{"compound": "AgHgVO4", "space_group": "C2", "system": "holes", "method": "HSE06 with spin–orbit coupling", "thermopower at 600 K for a doping level of 1e+18 cm⁻³ [μV K⁻¹]": 733, "thermopower at 600 K for a doping level of 1e+19 cm⁻³ [μV K⁻¹]": 535, "thermopower at 600 K for a doping level of 1e+20 cm⁻³ [μV K⁻¹]": 337, "thermopower at 600 K for a doping level of 1e+21 cm⁻³ [μV K⁻¹]": 145}
{"compound": "Mg2ZnO3", "space_group": "Cmc21", "system": "electrons", "method": "HSE06 with spin–orbit coupling", "thermopower at 600 K for a doping level of 1e+18 cm⁻³ [μV K⁻¹]": -446, "thermopower at 600 K for a doping level of 1e+19 cm⁻³ [μV K⁻¹]": -253, "thermopower at 600 K for a doping level of 1e+20 cm⁻³ [μV K⁻¹]": -93}
{"compound": "CaBi4S7", "space_group": "Cm", "system": "holes", "method": "r²SCAN with spin–orbit coupling", "remark": "The undoped crystal's own electrons and holes change the coefficient by 10 μV/K or more up to 10¹⁹ per cm³ at 900 K, and the second set's often at heavier doping and lower temperature too. Those values, of which some even have their sign reversed, hang on the gap, and on giving electrons and holes the same relaxation time. r2SCAN usually makes a gap too narrow. HSE06 gives these bands a gap of 1.00 eV", "thermopower at 600 K for a doping level of 1e+18 cm⁻³ [μV K⁻¹]": 600, "thermopower at 600 K for a doping level of 1e+19 cm⁻³ [μV K⁻¹]": 411, "thermopower at 600 K for a doping level of 1e+20 cm⁻³ [μV K⁻¹]": 241, "thermopower at 600 K for a doping level of 1e+21 cm⁻³ [μV K⁻¹]": 102}
{"compound": "AgAsS", "space_group": "Pnma", "system": "electrons", "method": "HSE06 with spin–orbit coupling", "thermopower at 600 K for a doping level of 1e+18 cm⁻³ [μV K⁻¹]": -565, "thermopower at 600 K for a doping level of 1e+19 cm⁻³ [μV K⁻¹]": -386, "thermopower at 600 K for a doping level of 1e+20 cm⁻³ [μV K⁻¹]": -205, "thermopower at 600 K for a doping level of 1e+21 cm⁻³ [μV K⁻¹]": -59}
{"compound": "yttrium oxyfluoride", "space_group": "Pnma", "system": "holes", "method": "HSE06 with spin–orbit coupling", "thermopower at 600 K for a doping level of 1e+18 cm⁻³ [μV K⁻¹]": 804, "thermopower at 600 K for a doping level of 1e+19 cm⁻³ [μV K⁻¹]": 605, "thermopower at 600 K for a doping level of 1e+20 cm⁻³ [μV K⁻¹]": 409, "thermopower at 600 K for a doping level of 1e+21 cm⁻³ [μV K⁻¹]": 226}
{"compound": "CsCu2Sc3Te6", "space_group": "C2/m", "system": "holes", "method": "r²SCAN with spin–orbit coupling", "remark": "The undoped crystal's own electrons and holes change the coefficient by 10 μV/K or more up to 10¹⁹ per cm³ at 300 K, up to 10¹⁹ at 600 K and up to 10²⁰ at 900 K, and the second set's often at heavier doping and lower temperature too. Those values hang on the gap, and on giving electrons and holes the same relaxation time. r2SCAN usually makes a gap too narrow. HSE06 gives these bands a gap of 0.47 eV", "thermopower at 600 K for a doping level of 1e+18 cm⁻³ [μV K⁻¹]": 30, "thermopower at 600 K for a doping level of 1e+19 cm⁻³ [μV K⁻¹]": 69, "thermopower at 600 K for a doping level of 1e+20 cm⁻³ [μV K⁻¹]": 96}
{"compound": "Sr2GeTe2S2", "space_group": "P21/m", "system": "electrons", "method": "HSE06 with spin–orbit coupling", "thermopower at 600 K for a doping level of 1e+18 cm⁻³ [μV K⁻¹]": -505, "thermopower at 600 K for a doping level of 1e+19 cm⁻³ [μV K⁻¹]": -310, "thermopower at 600 K for a doping level of 1e+20 cm⁻³ [μV K⁻¹]": -135, "thermopower at 600 K for a doping level of 1e+21 cm⁻³ [μV K⁻¹]": -59}
{"compound": "BaZrV2O8", "space_group": "P-3m1", "system": "electrons", "method": "HSE06 with spin–orbit coupling", "thermopower at 600 K for a doping level of 1e+18 cm⁻³ [μV K⁻¹]": -683, "thermopower at 600 K for a doping level of 1e+19 cm⁻³ [μV K⁻¹]": -485, "thermopower at 600 K for a doping level of 1e+20 cm⁻³ [μV K⁻¹]": -291, "thermopower at 600 K for a doping level of 1e+21 cm⁻³ [μV K⁻¹]": -121}
{"compound": "Bi6SeO12", "space_group": "R-3", "system": "holes", "method": "r²SCAN with spin–orbit coupling", "thermopower at 600 K for a doping level of 1e+18 cm⁻³ [μV K⁻¹]": 742, "thermopower at 600 K for a doping level of 1e+19 cm⁻³ [μV K⁻¹]": 544, "thermopower at 600 K for a doping level of 1e+20 cm⁻³ [μV K⁻¹]": 347, "thermopower at 600 K for a doping level of 1e+21 cm⁻³ [μV K⁻¹]": 159}
{"compound": "barium antimonate", "space_group": "P-31m", "system": "holes", "method": "r²SCAN with spin–orbit coupling", "thermopower at 600 K for a doping level of 1e+18 cm⁻³ [μV K⁻¹]": 858, "thermopower at 600 K for a doping level of 1e+19 cm⁻³ [μV K⁻¹]": 660, "thermopower at 600 K for a doping level of 1e+20 cm⁻³ [μV K⁻¹]": 462, "thermopower at 600 K for a doping level of 1e+21 cm⁻³ [μV K⁻¹]": 263}
{"compound": "Cu3TaTe3Se", "space_group": "R3m", "system": "electrons", "method": "r²SCAN with spin–orbit coupling", "remark": "The undoped crystal's own electrons and holes change the coefficient by 10 μV/K or more up to 10¹⁸ per cm³ at 900 K, and the second set's often at heavier doping and lower temperature too. Those values hang on the gap, and on giving electrons and holes the same relaxation time. r2SCAN usually makes a gap too narrow. HSE06 gives these bands a gap of 1.60 eV", "thermopower at 600 K for a doping level of 1e+18 cm⁻³ [μV K⁻¹]": -696, "thermopower at 600 K for a doping level of 1e+19 cm⁻³ [μV K⁻¹]": -498, "thermopower at 600 K for a doping level of 1e+20 cm⁻³ [μV K⁻¹]": -301, "thermopower at 600 K for a doping level of 1e+21 cm⁻³ [μV K⁻¹]": -114}
{"compound": "BaAl2Te2Se2", "space_group": "Cccm", "system": "electrons", "method": "HSE06 with spin–orbit coupling", "thermopower at 600 K for a doping level of 1e+18 cm⁻³ [μV K⁻¹]": -481, "thermopower at 600 K for a doping level of 1e+19 cm⁻³ [μV K⁻¹]": -287, "thermopower at 600 K for a doping level of 1e+20 cm⁻³ [μV K⁻¹]": -129, "thermopower at 600 K for a doping level of 1e+21 cm⁻³ [μV K⁻¹]": -68}